Simulation summary

[r²SCAN] Mn6CoOs2 (C2/m, monoclinic): heat of formation = -0.07 eV per atom
[r²SCAN] Y2CoTi2N5 (C2/m, monoclinic): heat of formation = -1.37 eV per atom
[r²SCAN] MgAlGeN3 (P2_1, monoclinic): average volume per atom = 11.3 Å3/atom
[r²SCAN] Cu2ZrO4 (I4_1/a, tetragonal): energy of the lowest non-altermagnetic order relative to the lowest altermagnetic order = -0.2 meV per magnetic atom
[r²SCAN] Ni3Pd4Zn (P4/mmm, tetragonal): average volume per atom = 13.2 Å3/atom
[r²SCAN] LuScMn2Si2 (P21/c): maximum local magnetic moment = 3.45 μB, saturation magnetization = 0.00 T, magnitude of the spin polarization at the Fermi level = 0.00 %, energetic preference for ferromagnetism over the lowest-lying alternative ordering = -123 meV per magnetic atom
[r2SCAN+rVV10] AgMn2AlTe4 (C2): shear modulus G = 13 GPa, Young's modulus = 32 GPa
[r2SCAN+rVV10] CrMnAsF (P4/nmm, tetragonal) (remark: the magnetic order is undecided): magnetic moment = 0.00 μB per atom
[r²SCAN] calcium selenate (Pbcn, orthorhombic): average volume per atom = 12.5 Å3/atom
[r²SCAN] CrRu4Ga2Al (I4mm, tetragonal): bulk elastic modulus = 216 GPa
[r²SCAN] Mn6PtSi (P-6m2, hexagonal): shear modulus G = 61 GPa, Young's modulus = 151 GPa
[r2SCAN+rVV10] PtOF2 (C2/m, monoclinic): magnetic moment = 0.00 μB per atom
[r²SCAN] BaPt5In2 (P-3m1, trigonal): magnetic moment = 0.00 μB per atom
[r²SCAN] BaLa3Y2ScHfO12(100) surface (P2_1, monoclinic): surface energy per unit area = 1.19 J m⁻²
[r2SCAN+rVV10] Pt3GeSe5 (Cm, monoclinic): average volume per atom = 20.0 Å3/atom
[r²SCAN] Ti15CrGa8 (P-6m2, hexagonal): computed band-gap energy = 0.00 eV